compound; system; method; remark; result
α-Al2O3(0001) hydroxylated to 15.3 bridge-bonded OH per nm²; ordered monolayer of the aminosilane C16H34F3NSi (O-H* + R-SiMe2(NMe2) → O-SiMe2R* + HNMe2, R = 12,12,12-trifluorododecyl), 2.04 × 10¹⁴ molecules/cm², 2 per cell; rev-vdW-DF2; "this kind of calculation missed its lab check; such changes were mostly too negative"; change in work function on coating (the step in the vacuum level, with no band bending) 0.67 eV
clean Cu(100) single-crystal surface; ordered monolayer of the alcohol C10H5F17O (R-OH → RO* + ½ H2, R = 1H,1H,2H,2H-perfluorodecyl), 3.16 × 10¹⁴ molecules/cm², 1 per cell; rev-vdW-DF2; "this kind of calculation missed its lab check; such changes were mostly too negative"; change in work function on coating 0.49 eV
ZrO2(001) (monoclinic, clean surface); ordered monolayer of the amine C4H11N (R-NH2 → RNH2*, R = butyl), 2.48 × 10¹⁴ molecules/cm², 2 per cell; r2SCAN+rVV10 on rev-vdW-DF2 geometries; "this kind of calculation missed its lab check; such changes were mostly too negative; the surface may rebuild to a lower form; includes a rearrangement of the surface"; change in work function on coating (the step in the vacuum level, with no band bending) -1.51 eV
bare tetragonal SrTiO3(001), TiO2-ended; ordered monolayer of the amine C12H27N (R-NH2 → RNH2*, R = dodecyl), 4.95 molecules per nm², 3 per cell; BEEF-vdW on rev-vdW-DF2 geometries; "this kind of calculation missed its lab check; such changes were mostly too negative"; change in work function on coating (the step in the vacuum level, with no band bending) -2.88 eV
unpassivated (110) face of rutile-structured TiO2; ordered monolayer of the carboxylic acid C12H22O2 (R-COOH → RCOO* + H*, R = undec-10-enyl, H* on a surface anion), 2.61 × 10¹⁴ molecules/cm², 1 per cell; BEEF-vdW on rev-vdW-DF2 geometries; "this kind of calculation missed its lab check; sensitive to the slab's thickness; such changes were mostly too negative"; change in work function on coating (the step in the vacuum level, with no band bending) -1.32 eV
bare Al(111); ordered monolayer of the carboxylic acid C3H6O2 (R-COOH → RCOO* + ½ H2, R = ethyl), 3.63 molecules per nm², 1 per cell; rev-vdW-DF2; "this kind of calculation missed its lab check; such changes were mostly too negative; a thicker slab binds a little more weakly"; change in work function on coating -1.61 eV
clean Rh(111) single-crystal surface; ordered monolayer of the carboxylic acid C7H5F9O2 (R-COOH → RCOO* + ½ H2, R = 1H,1H,2H,2H-perfluorohexyl), 3.22 × 10¹⁴ molecules/cm², 2 per cell; BEEF-vdW on rev-vdW-DF2 geometries; "this kind of calculation missed its lab check; such changes were mostly too negative"; change in work function on coating 0.73 eV
bare Pt(111); ordered monolayer of the carboxylic acid C3H6O2 (R-COOH → RCOO* + ½ H2, R = ethyl), 5 molecules per nm², 1 per cell; r2SCAN+rVV10 on rev-vdW-DF2 geometries; "this kind of calculation missed its lab check; such changes were mostly too negative"; change in work function on coating -2.17 eV